Calculated properties

At the BEEF-vdW level, Ag2Cu3 in I4/mmm, No. 139 shows a density of states N(E) averaged over approximately EF ± 0.2 eV of 0.296 states/eV per atom.
At the rev-vdW-DF2 level, NbMoS4 in P2/m, No. 10 shows a formation energy from the elements of -1.0 eV per atom.
According to DFT-HSE06, Sc2TaCo in Imm2 (-1% biaxial strain in the (010) plane) has a theoretical band-gap energy of 0.0 eV.
At the rev-vdW-DF2 level, Al3Se4 in R-3m, No. 166 shows a density of states N(E) averaged over approximately EF ± 0.2 eV of 0.183 states/eV per atom.